{"formula": "monoclinic Au2Rb3Sb2Tl", "sg": "Pm, monoclinic", "xc": "r2SCAN+rVV10", "conduction-band effective mass [m0]": 0.61}
{"formula": "cubic F6ReSn", "sg": "Fm-3m, cubic", "xc": "r²SCAN", "conduction-band effective mass [m0]": 14.00}
{"formula": "monoclinic C10H16O5", "sg": "P21, monoclinic", "xc": "r2SCAN+rVV10", "conduction-band effective mass [m0]": 16.00}
{"formula": "trigonal Br6NaRbTi", "sg": "P312, trigonal", "xc": "r2SCAN+rVV10", "conduction-band effective mass [m0]": 9.50}
{"formula": "rhombohedral MgMnTe2", "sg": "R3m, rhombohedral", "xc": "r2SCAN+rVV10", "conduction-band effective mass [m0]": 2.10}
{"formula": "AgCuRe2O8", "sg": "C2/m", "xc": "r2SCAN+rVV10", "conduction-band effective mass [m0]": 2.20}
{"formula": "monoclinic Br6CoNi2", "sg": "C2/m, monoclinic", "xc": "r2SCAN+U+rVV10", "conduction-band effective mass [m0]": 9.30}
{"formula": "monoclinic C12H8Cl2FeN4", "sg": "P21/c, monoclinic", "xc": "r2SCAN+rVV10", "conduction-band effective mass [m0]": 3.40}
{"formula": "Gd4N2Se3", "sg": "C2/m", "xc": "r²SCAN", "conduction-band effective mass [m0]": 1.00}
{"formula": "triclinic CoN3NpRb", "sg": "P-1, triclinic", "xc": "r²SCAN", "conduction-band effective mass [m0]": 1.20}
{"formula": "orthorhombic AsBaCaMgSb", "sg": "Cmc21, orthorhombic", "xc": "r2SCAN+rVV10", "conduction-band effective mass [m0]": 0.35}
{"formula": "triclinic HNaS4", "sg": "P-1, triclinic", "xc": "r2SCAN+rVV10", "conduction-band effective mass [m0]": 4.00}
{"formula": "tetragonal Mn2S4Zr", "sg": "P4122, tetragonal", "xc": "r²SCAN", "conduction-band effective mass [m0]": 0.42}
{"formula": "orthorhombic GeNa2P2", "sg": "Ibam, orthorhombic", "xc": "r²SCAN", "conduction-band effective mass [m0]": 0.74}
{"formula": "cubic F6NbV", "sg": "Fm-3m, cubic", "xc": "r2SCAN+U", "conduction-band effective mass [m0]": 6.20}
{"formula": "LiH4IO6·H2O", "sg": "P-1", "xc": "r2SCAN+rVV10", "conduction-band effective mass [m0]": 0.83}
{"formula": "monoclinic Bi2Se6TbTl3", "sg": "C2/m, monoclinic", "xc": "r2SCAN+rVV10", "conduction-band effective mass [m0]": 0.25}
{"formula": "K3AgSn3Se8", "sg": "P4/nbm", "xc": "r2SCAN+rVV10", "conduction-band effective mass [m0]": 0.57}
{"formula": "CdZn2F6", "sg": "C2/m", "xc": "r²SCAN", "conduction-band effective mass [m0]": 0.48}
{"formula": "tetragonal Cs2O8P2Th", "sg": "I41/amd, tetragonal", "xc": "r²SCAN", "conduction-band effective mass [m0]": 0.63}
{"formula": "trigonal CrO6SbSn", "sg": "P-31c, trigonal", "xc": "r2SCAN+U", "conduction-band effective mass [m0]": 0.33}
{"formula": "Ru2SeS3", "sg": "P21", "xc": "r²SCAN", "conduction-band effective mass [m0]": 0.38}
{"formula": "LiDyO2", "sg": "P21/c", "xc": "r²SCAN", "conduction-band effective mass [m0]": 0.47}
{"formula": "monoclinic Ba2Bi2Ge", "sg": "P21/c, monoclinic", "xc": "r2SCAN+rVV10", "conduction-band effective mass [m0]": 0.45}
{"formula": "monoclinic CuNaS2Sr", "sg": "P2/c, monoclinic", "xc": "r²SCAN", "conduction-band effective mass [m0]": 0.48}
{"formula": "RbSeO2Cl", "sg": "P21/m", "xc": "r²SCAN", "conduction-band effective mass [m0]": 0.65}
{"formula": "monoclinic FeMg3O4", "sg": "C2/m, monoclinic", "xc": "r2SCAN+U", "conduction-band effective mass [m0]": 0.41}
{"formula": "triclinic CoI2O3Sb2", "sg": "P-1, triclinic", "xc": "r2SCAN+U+rVV10", "conduction-band effective mass [m0]": 1.20}
{"formula": "C13H10Cl2N2O", "sg": "P-1", "xc": "r2SCAN+rVV10", "conduction-band effective mass [m0]": 11.00}
{"formula": "tetragonal AlO6Ta2", "sg": "P42/mnm, tetragonal", "xc": "r²SCAN", "conduction-band effective mass [m0]": 3.40}
{"formula": "orthorhombic sodium niobate", "sg": "Pmc21, orthorhombic", "xc": "r²SCAN", "conduction-band effective mass [m0]": 0.62}
{"formula": "rhombohedral Ru(CO)3(BF4)2·3H2O", "sg": "R-3, rhombohedral", "xc": "r2SCAN+rVV10", "conduction-band effective mass [m0]": 9.20}